First-principles data

formula, space group, case, method, result
LiSiC, P63/mmc, -, HSE06, density 2.12 g/cm³; energy above competing phases 127 meV/atom
CoAlB4, Cmmm, no spin, r2SCAN, density 4.40 g/cm³; cohesive energy 5.48 eV/atom; states at Fermi level 0.284 per eV per atom
CrMnSi4, P6222, -, r2SCAN, density 5.25 g/cm³; energy above competing phases 71 meV/atom; cohesive energy 4.41 eV/atom; states at Fermi level 0.19 per eV per atom
MgFe2AlN4, I-4, -, r2SCAN, density 4.10 g/cm³; energy above competing phases 112 meV/atom; cohesive energy 4.79 eV/atom; states at Fermi level 0.26 per eV per atom